formula & symmetry & system & method & remark & result \\
\hline
a-InZnO (In:Zn = 5:1) & - & O atom (bonded to 2 In and 1 Zn; 3.86 Å from the defect) at interstitial H (charge -1; as a hydroxyl; nearest metals In at 2.4 Å, In at 2.7 Å, In at 2.8 Å, In at 2.8 Å and Zn at 3.2 Å) & LAK on r²SCAN geometries & such values missed their lab check; a learned potential made the glass; it may ionize in a larger cell; metals trap two of the electrons, and in HSE06 such forms are almost never as stable as charge +1; includes a lasting rearrangement of the glass & ¹⁷O C_Q 2.18 MHz \\
reaction Hf(NH2)CpCl* → Hf(HCl)Cp(NH)* on Hf/N-terminated HfN(100) & - & - & optB88-vdW//rev-vdW-DF2 & the same calculation in rev-vdW-DF2 missed its lab check; the path's real top is probably higher; probably too high; only an estimate, as no saddle converged; the top lies below the separated reactants or products & reaction barrier measured from the adsorbed reactant 2.89 eV \\
amorphous HfO2 on amorphous Al2O3 & - & O atom (bonded to 3 Al at 1.79 to 1.91 Å; 2.5 Å from the defect's centre; 2.8 Å into the amorphous Al2O3 from the interface) at an O vacancy (charge 0; 3.1 Å into the amorphous Al2O3 from the interface) in a stack & HSE06 ΔSCF & atoms' shifts narrowly missed their lab check; one small model of the interface & ΔBE(O 1s) vs. the interior mean of defect-free amorphous Al$_{2}$O$_{3}$ -0.13 eV \\
bare Mo(110) & - & band of the bend of CH bonded to two C and Mo (mixed with the bend of CH bonded to two C and two Mo; C-C stretch of CH bonded to two C and Mo; the 4th highest in wavenumber of 6 such; one mode per cell) at the reacting site after the step aniline → NHPh* + H* (aniline dissociates at a bond to H), 1.1 nm² cell & r²SCAN+rVV10 & such values missed their lab check in r2SCAN+rVV10; the product may have lower forms & harmonic vibrational frequency 928 cm^-1 \\
baddeleyite (zirconium dioxide) & - & nearest-neighbor La$_{\mathrm{Zr}}$–V$_{\mathrm{O}}$ pair, charge +2, spin 1/2, on the O site with 3 Zr at a mean 2.09 Å, about C1 symmetry, nucleus: Zr with 7 O at 2.04 to 2.62 Å, 2.62 Å from the atom with the most spin & PBEsol on HSE06 geometries & - & quadrupole interaction constant eQV_zz/h for zirconium-91 -50.0 MHz; Voronoi spin population of the atom -0.004 electrons \\
Al(Me-amd) adsorbed on Al/Cu-terminated η2-CuAl(001) (axes b < c < a) & - & Me-amd: N,N'-dimethylacetamidinate & rev-vdW-DF2 & - & nearest surface Cu distance from adsorbate Al 2.38 Å; shortest aluminum-aluminum bond from adsorbate to surface 2.88 Å; nearest surface Al distance from adsorbate N 2.03 Å; nearest surface Al distance from adsorbate C 2.09 Å; aluminum–nitrogen bond length in the adsorbate 1.98 Å; longest C-N bond length in the adsorbate 1.53 Å \\
SiO2 on 4H-SiC(1-100) & - & C atom (bonded to 1 C at 1.29 Å and 2 Si at 1.84 to 1.86 Å; bonded to the added C; 0.7 Å into the amorphous SiO2 from the interface) at interstitial C (charge +2; 1.6 Å into the amorphous SiO2 from the interface) in a stack & PBEsol ΔSCF on HSE06 geometries & atoms' shifts narrowly missed their lab check; one small model of the interface; includes a wider rearrangement of the stack; atoms move off their sites; includes this model's interface dipole & C 1s XPS chemical shift from the mean binding energy in the defect-free 4H-SiC interior 1.48 eV; initial-state term of the C 1s XPS chemical shift, measured from the mean peak position within the 4H-SiC of the defect-free model 0.71 eV; final-state term of ΔBE(C 1s) vs. avg. BE inside defect-free 4H-SiC 0.77 eV \\
diamond(001) (2×1), H-covered apart from the site & - & reaction SiH2(g) → SiH2* (addition to dangling bonds; one Si atom bonds to the bare site) at a bare C atom, a neighbouring C bears H, 1.01 nm² cell & r²SCAN+rVV10 & not checked against measurements; a structure isn't fully relaxed & E(product) − E(separated reactants) -3.06 eV \\
amorphous oxide with a metal composition of In:Ga:Zn = 1:2:1 & - & In atom (bonded to 5 O; to 6 O without the defect; 2.84 Å from the defect) at an O vacancy holding one H (charge +1; as H on metal; the missing O was bonded to 1 In and 2 Ga; nearest metals Ga at 1.6 Å, Ga at 2.8 Å, In at 2.8 Å, In at 2.9 Å and Zn at 3.2 Å) & DFT (r2SCAN) & not checked against measurements; a learned potential made the glass; without the cell's charged background, about 0.2 eV higher per unit of positive charge; with the core hole its sign may differ & initial-state indium 1s core-electron binding energy minus its mean value in the film without defects -0.07 eV; In 1s BE shift (initial state only, same atom, defective minus pristine) 0.18 eV \\
purple gold & Fm-3m & substrate-free layer, 1.49 nm thick, parallel to the (110) plane, 7 atomic layers & DFT (r2SCAN) & not checked against measurements & excess energy with respect to bulk at 0 K 0.203 eV per atom; effective surface energy γ$_{eff}$ at 0 K (excess energy per nominal area) 1.34 J/m^2 \\
Ti substituting for Pd in amorphous Pd$_{80}$Si$_{20}$ & - & mean over sites & DFT (r2SCAN) & not checked against measurements; a learned potential made the glass & substitution energy relative to bulk Ti and bulk Pd -0.87 eV \\
Ru(0001) (clean) & - & loss peak (mostly the Si-H stretch of SiH bonded to three Ru) in the infrared difference spectrum (after less before, reacting groups only, field normal to the surface, 20 cm-1 line width) of the step SiH2* → SiH* + H* (earlier: SiH4 dissociates at its bond to H, then the fragment gives H to the face), 1.0 nm² cell & r²SCAN+rVV10 & not checked against measurements; one H had left the Si atom beforehand, which the equation doesn't show; the product may have lower forms & IR band strength lost per cell, taken as that of one line with the same peak amplitude 40 km/mol \\
a-GaZnO (Ga:Zn = 2:1) & - & Zn atom (neighbours O at 1.88, 1.88 and 1.91 Å; nearest metal Ga at 2.75 Å; 1.91 Å from the defect) at an O vacancy (charge +1; the missing O was bonded to 2 Ga and 1 Zn; nearest metals Ga at 1.8 Å, Zn at 1.9 Å, Ga at 2.2 Å, Ga at 2.7 Å and Zn at 3.3 Å) & DFT (r2SCAN) & a learned potential made the glass; this form is never the stable one in HSE06 & atomic s spin population ρ$_{s}$ in the PAW sphere 0.010 electrons; p-electron spin moment of the atom within its PAW sphere 0.031 electrons; local d spin magnetization in the PAW sphere 0.025 electrons \\
wurtzite cadmium selenide & - & point defect Sc$_{\mathrm{Cd}}$ & r²SCAN+rVV10 with HSE06 band edges & a further charge may be stable; this method missed its lab check & highest stable charge state 1 e; lower end of the stable charge-state range 0.00 e \\
amorphous oxide with a metal composition of In:Ga:Zn = 5:1:3 & - & O atom (bonded to 2 In and 1 Ga; 3.10 Å from the defect) at an O vacancy holding one H (charge +1; as H on metal; the missing O was bonded to 4 In; nearest metals In at 2.0 Å, In at 2.0 Å, In at 2.3 Å, In at 3.6 Å and In at 3.6 Å) & LAK on r²SCAN geometries & such values missed their lab check; a learned potential made the glass & ¹⁷O C_Q 5.31 MHz \\
a-InZnO (In:Zn = 1:1) & - & O atom (bonded to 1 In and 3 Zn; 2.67 Å from the defect) at an O vacancy holding two H (charge 0; as two H on metals; the missing O was bonded to 3 In; nearest metals In at 1.9 Å, In at 2.3 Å, In at 2.4 Å, Zn at 3.2 Å and Zn at 3.3 Å) & DFT (r2SCAN) & not checked against measurements; a learned potential made the glass; includes a lasting rearrangement of the glass; with the core hole its sign may differ & initial-state oxygen 1s core-electron binding energy minus its mean value in the film without defects 0.31 eV; O 1s BE shift (initial state only, same atom, defective minus pristine) -0.19 eV \\
Al7BN8 & Cm & interstitial Ta, an ordered alloy & hybrid DFT (HSE06) & a lower state may be missing; a further charge may be stable; this method missed its lab check & highest stable charge state 5 e \\
α-cristobalite SiO$_{2}$(101) with 4.9 Q³ silanols/nm² & - & C atom (in CH3Cl3W; bonded to 3 H and W) of the adsorbed product of the step O-WCl4* + AlMe3 → O-WMeCl3* + AlMe2Cl (earlier: WCl5 binds at O-H and loses Cl as HCl), coverage 0.61 per nm² & HSE06 ΔSCF on r²SCAN+rVV10 geometries & its lab check passed, but had no case like this; the product may have lower forms & C 1s binding energy (referenced to the vacuum level of the adsorbate-free surface, calibrated to one measured line) 289.62 eV \\
copper dialuminide & I4/mcm & La diffusing by the vacancy mechanism, on Al's site, paired with a vacancy of Al & optB86b-vdW on r²SCAN geometries & not checked against measurements & solute–vacancy binding energy (positive = attractive) 1.61 eV \\
amorphous BN (sp²-bonded) containing one interstitial Sr atom & - & charge +2, mean over cells' lowest sites & DFT (r2SCAN) & this method missed its lab check; the glass is a bond-switching model & nearest-neighbor distance of Sr 2.54 Å \\
beta-gallium(III) oxide & C2/m & nearest-neighbor Li$_{\mathrm{Ga}}$–H$_{\mathrm{i}}$ pair, charge +1, spin 1, on the Ga site with 4 O at a mean 1.84 Å, about Cs symmetry, nucleus: Ga with 6 O at 1.93 to 2.07 Å, 2.0 Å from the atom with the most spin, mean of 2 alike & DD-PBE0 on HSE06 geometries & the isotropic part lacks core polarization & gallium-69 contact hyperfine constant -29.1 MHz; Ga-69 dipolar hyperfine constant A$_{dip}$ (A∥ = A$_{iso}$ + 2A_dip) -0.26 MHz \\
gaseous SiClBr2I & - & name: dibromochloroiodosilane & binary-encounter-Bethe (BEB) theory on G0W0 levels//ωB97X-D3(BJ) & not checked against measurements & total electron-impact ionization cross section at 12 eV 0.898 Å²; total electron-impact ionization cross section at 15 eV 4.08 Å²; total electron-impact ionization cross section at 20 eV 9.24 Å²; total electron-impact ionization cross section at 30 eV 15.5 Å²; total electron-impact ionization cross section at 50 eV 19.5 Å²; total electron-impact ionization cross section at 70 eV 19.6 Å² \\
diffusion of the pair of substitutional As and a vacancy on Si sites along the Σ11 (113)[1-10] symmetric tilt grain boundary in fluorite NiSi2 & - & - & RPBE & not checked against measurements & activation energy for migration along [1-10] 1.46 eV; activation energy for migration along [33-2] 2.18 eV; lowest activation energy for migration along the boundary minus that in the bulk 0.17 eV; migration barrier in the easiest direction minus the bulk's, plus the segregation energy -0.77 eV \\
zirconium mononitride & Fm-3m & substrate-free layer, 2.29 nm thick, parallel to the (100) plane, 10 atomic layers, 300 K, current along [011] & PBEsol + non-self-consistent spin-orbit coupling on rescaled r²SCAN geometries & not checked against measurements & ballistic conductance normalised to width 31.1 G₀/nm; ballistic electrical conductance divided by cross-section area 1.06 ×10¹⁵ S/m²; Sharvin conductance per unit area relative to the bulk value 0.930; CRTA conductivity divided by the bulk value at identical τ 0.839 \\
hafnon (hafnium orthosilicate) & - & nearest-neighbor Al$_{\mathrm{Si}}$–V$_{\mathrm{O}}$ pair, charge 0, Cs symmetry, local vibrational mode: the highest of 2, in a phonon gap & PBEsol at r²SCAN's lattice & its lab check passed, but had no case like this & harmonic frequency 818 cm^-1 \\
interstitial Ga near the interface of amorphous Al2O3 on amorphous InGaZn4O7 & - & 4.7 Å into the amorphous Al2O3 from interface 1, bonded to 5 O at charge +3, bonded to 1 Al + 2 O at charge +1 & HISS & one site in one model; a metastable level in HSE06; not converged with the cell's size; the same calculation in HSE06 missed its lab check & E(+2/+1) − E$_{V}$, with E$_{V}$ of amorphous InGaZn$_{4}$O$_{7}$ 2.75 eV \\
oxygen vacancy close to the interface between amorphous SiO$_{2}$ and (-201) β-Ga$_{2}$O$_{3}$ & - & 3.7 Å into the β-Ga2O3 from interface 1, at a site bonded to 3 Ga & hybrid DFT (HSE06) & one site in one model; a metastable level; not converged with the cell's size; this method missed its lab check & (+1/0) charge-state transition level above the valence-band edge of β-Ga$_{2}$O$_{3}$ 2.27 eV; transition level below conduction band of β-Ga2O3 (+1/0) 1.92 eV; E(+1/0) − E$_{V}$, with E$_{V}$ of amorphous SiO$_{2}$ 3.11 eV; thermodynamic transition level (+1/0), energy below the conduction band minimum of amorphous SiO$_{2}$ 4.36 eV \\
O vacancy with 2 N in place of 2 O beside it near the interface of SiO2 on the polar faces of GaN & - & 0.7 Å into the amorphous SiO2 from interface 1, the Ga face, (0001), of GaN against SiO2 & HISS & one site in one model; shallow levels aren't counted; involves a charge at which two N have bonded as N2 or its anion; the defect moves or rebonds away from this site; includes a wider rearrangement of the stack; its depth differs with its charge & equilibrium trap charge state with the Fermi level at E$_{v}$ of GaN 4 e; stable defect charge state at E$_{F}$ = E$_{C}$ of GaN -1 e \\
unmodified rhodium (111) & - & ordered monolayer of the thiol C12H10S (R-SH → RS* + ½ H2, R = biphenyl-4-yl), 4.6 molecules per nm², 2 per cell & optB88-vdW on rev-vdW-DF2 geometries & not checked against measurements & grafting energy per molecule from the vapour onto the ungrafted surface (favourable when negative) -2.52 eV \\
ligand-exchange pathway from ScCl$_{3}$ + Ga(CH$_{3}$)$_{3}$ to Sc(CH$_{3}$)Cl$_{2}$ + Ga(CH$_{3}$)$_{2}$Cl in the gas phase & - & - & CCSD(T)//ωB97X-D3(BJ) & not checked against measurements & enthalpy of reaction at 298 K 71.9 kJ mol⁻¹ \\
a-InGaO (In:Ga = 1:1) & - & O atom (bonded to 3 In; 2.95 Å from the defect) at an O vacancy (charge 0; the missing O was bonded to 1 In and 2 Ga; nearest metals In at 1.3 Å, Ga at 1.6 Å, In at 3.5 Å, Ga at 3.5 Å and Ga at 3.5 Å) & HSE06 on r²SCAN geometries & such values missed their lab check; a learned potential made the glass; includes a lasting rearrangement of the glass & ¹⁷O C_Q 4.78 MHz \\
Hf substituting for Ru in amorphous Ru$_{37}$Ta$_{37}$N$_{26}$ & - & mean over sites & RPBE on r²SCAN geometries & not checked against measurements; a learned potential made the glass; some hops end in hardly any well; some hops differ from the host atom's; only 1 site gave a value; sites were chosen for an easy hop of the host's atom & E$_{a}$(vacancy hop) − E$_{a}$(Ru self-hop), from barrier difference minus vacancy binding -1.30 eV \\